Simulation summary

Q: What does rev-vdW-DF2 give for rhombohedral TlAsO3 (No. 148)?
A: The total magnetic moment per atom is 0.00 Bohr magnetons per atom.

Q: What does r2SCAN give for triclinic CaZrGeO5 (No. 2)?
A: The total magnetic moment per atom is 0.00 Bohr magnetons per atom.

Q: What does r2SCAN give for triclinic CaSi2B2O8 (No. 2)?
A: The total magnetic moment per atom is 0.00 Bohr magnetons per atom.

Task: estimate the rev-vdW-DF2 result for tetragonal Pb2InI5 (No. 140).
Answer: total magnetic moment per atom 0.00 Bohr magnetons per atom

Q: What does r2SCAN give for orthorhombic YPt2Au3 (No. 44)?
A: The total magnetic moment per atom is 0.00 Bohr magnetons per atom.

Task: estimate the r2SCAN result for rhombohedral Li2In3SbO8 (No. 166).
Answer: total magnetic moment per atom 0.00 Bohr magnetons per atom

Task: estimate the r²SCAN+U result for monoclinic Cu16Mg7VO32 (No. 8) (remark: the magnetic order is undecided).
Answer: total magnetic moment per atom 0.05 Bohr magnetons per atom

Q: What does r2SCAN give for Hf6Pd7Ga16 (Fm-3m)?
A: The total magnetic moment per atom is 0.00 Bohr magnetons per atom.